Ba2CoRuO6 (P-3m1) was studied in r2SCAN+U, where its volumetric mass density equals 6.30 g/cm3 and its ΔE vs. competing phases equals 27 meV per atom.
NaBiTc2O6 (R3) was studied in r2SCAN, where its volumetric mass density equals 7.25 g/cm3, its ΔE vs. competing phases equals 16 meV per atom and its cohesion energy equals 4.90 eV/atom.
FeCoB (Fmmm) was studied in PBE, where its volumetric mass density equals 7.86 g/cm3, its ΔE vs. competing phases equals 13 meV per atom, its cohesion energy equals 5.68 eV/atom and its DOS at the Fermi level equals 0.72 per eV per atom.
Within r2SCAN, Sillén-type BaBiO2Br (Cmcm) is found to have a volumetric mass density of 6.51 g/cm3, a ΔE vs. competing phases of -70 meV per atom and a cohesion energy of 4.41 eV/atom.
Within r2SCAN+rVV10, cesium hexabromoselenate (Fm-3m) is found to have a volumetric mass density of 4.49 g/cm3, a ΔE vs. competing phases of -103 meV per atom and a cohesion energy of 2.57 eV/atom.
Within r2SCAN+rVV10, Gd3O4Br (P4/mmm) is found to have a volumetric mass density of 7.35 g/cm3 and a cohesion energy of 6.68 eV/atom.
Within r2SCAN+rVV10, KB(OH)4 (I41/a) is found to have a volumetric mass density of 2.16 g/cm3, a ΔE vs. competing phases of 44 meV per atom and a cohesion energy of 4.43 eV/atom.
Within r2SCAN, Cs6Tl2Pb7 (P1) is found to have a volumetric mass density of 5.67 g/cm3, a ΔE vs. competing phases of 13 meV per atom and a cohesion energy of 2.19 eV/atom.
Within vdW-DF3-opt2, TlNbOBr4 (C2) is found to have a volumetric mass density of 5.59 g/cm3 and a ΔE vs. competing phases of -22 meV per atom.
Within r2SCAN+rVV10, Rb5AuBi2 (C2/m) is found to have a volumetric mass density of 4.82 g/cm3, a ΔE vs. competing phases of 13 meV per atom and a cohesion energy of 2.12 eV/atom.
TiTaC2 (P63/mmc) was studied in r2SCAN, where its volumetric mass density equals 9.73 g/cm3, its ΔE vs. competing phases equals 85 meV per atom, its cohesion energy equals 7.78 eV/atom and its DOS at the Fermi level equals 0.32 per eV per atom.
Within r2SCAN, Ce2Ir3Si5 (Ibam) is found to have a volumetric mass density of 9.73 g/cm3, a ΔE vs. competing phases of -32 meV per atom, a cohesion energy of 6.30 eV/atom and a DOS at the Fermi level of 0.57 per eV per atom.